Calculations on La2Ni3Si6 (Cmmm) with DFT (r2SCAN) yield an elastic constant C44 of 98.3 GPa, an elastic constant C55 of 69.3 GPa and an elastic constant C66 of 105 GPa. Calculations on C8H10CoN4O6S2 (P-1) with r2SCAN+rVV10 yield an elastic constant C24 of -13.0 GPa, an elastic constant C25 of 2.5 GPa, an elastic constant C26 of -8.3 GPa, an elastic constant C34 of -14.6 GPa, an elastic constant C35 of -7.6 GPa and an elastic constant C36 of 0.6 GPa. With DFT (r2SCAN), we obtain for RuFeTaGe (No. 216) an elastic constant C11 of 281 GPa, an elastic constant C12 of 194 GPa and an elastic constant C44 of 95.6 GPa. With DFT (r2SCAN), we obtain for Ir₂Ni₄Ca (No. 139) an elastic constant C11 of 265 GPa, an elastic constant C12 of 141 GPa, an elastic constant C13 of 119 GPa, an elastic constant C33 of 386 GPa, an elastic constant C44 of 73.7 GPa and an elastic constant C66 of 106 GPa. Calculations on Cr8O21 (P-1) with r2SCAN+U yield an elastic constant C44 of 8.8 GPa, an elastic constant C55 of 13.4 GPa, an elastic constant C66 of 21.9 GPa, an elastic constant C14 of -4.5 GPa, an elastic constant C15 of -3.8 GPa and an elastic constant C16 of 10.3 GPa. With r2SCAN+rVV10, we obtain for Al₂Se₃ (No. 109) an elastic constant C11 of 75.6 GPa, an elastic constant C12 of 13.4 GPa, an elastic constant C13 of 12.0 GPa, an elastic constant C33 of 47.4 GPa, an elastic constant C44 of 21.0 GPa and an elastic constant C66 of 7.4 GPa. Calculations on SrCoC₂O₆ (No. 2) with r2SCAN+U yield an elastic constant C45 of -0.2 GPa, an elastic constant C46 of -15.4 GPa and an elastic constant C56 of -18.5 GPa. With r2SCAN+rVV10, we obtain for NbRb₂Cl₆ (No. 225) (remark: elastically unstable) an elastic constant C11 of 12.5 GPa, an elastic constant C12 of 21.5 GPa and an elastic constant C44 of 10.0 GPa. Calculations on LiAc4CuO8 (Cmmm) with DFT (r2SCAN) yield an elastic constant C44 of 43.8 GPa, an elastic constant C55 of 26.4 GPa and an elastic constant C66 of 43.6 GPa. Calculations on MgNbPd2 (P4/mmm) with DFT (r2SCAN) yield an elastic constant C11 of 261 GPa, an elastic constant C12 of 69.0 GPa, an elastic constant C13 of 112 GPa, an elastic constant C33 of 195 GPa, an elastic constant C44 of 90.4 GPa and an elastic constant C66 of 42.8 GPa. With DFT (r2SCAN), we obtain for Ni19Ge12 (C2) an elastic constant C46 of 5.8 GPa. Calculations on CsRb2K(TeO3)2 (P321) with DFT (r2SCAN) yield an elastic constant C11 of 43.3 GPa, an elastic constant C12 of 20.8 GPa, an elastic constant C13 of 13.9 GPa, an elastic constant C33 of 31.2 GPa, an elastic constant C44 of 8.9 GPa and an elastic constant C14 of 2.6 GPa.